Calculated properties

Within WC, a freestanding sheet of GeIn₂Te₄ (in-plane εxx = εyy = +0.75%) is found to have a theoretical band gap of 0.00 eV.

Within GGA-PBEsol, SrCaScIrO₆ [No. 216] is found to have a theoretical band gap of 0.00 eV.

Measurements on HfS2 (P-3m1) find a band gap of 2.0 eV (indirect). Within GW (G₀W₀@PBE), CdI2-type hafnium disulphide is found to have a theoretical band gap of 1.86 eV.

GaAl3PSb2As [Pm] was studied in HSE, where its theoretical band gap equals 1.41 eV.

Within rev-vdW-DF2, SiBr₄ (tetrabromosilane) [No. 14] (under uniaxial strain of +0.75% in the [001] direction) is found to have a theoretical band gap of 3.77 eV.

Measurements on Si3N4 (Fd-3m) find a band gap of 4.8 eV (c (cubic)). Within DFT-LDA, gamma-trisilicon tetranitride is found to have a theoretical band gap of 3.21 eV.

Within PBE0@PBE, ordered Ga₀.₅Al₀.₅N [No. 160] is found to have a theoretical band gap of 4.67 eV.

Within r2SCAN+SOC, HgBe₃S₂Se₂ [No. 25] (under biaxial strain of -2% in the (010) plane) is found to have a theoretical band gap of 1.77 eV.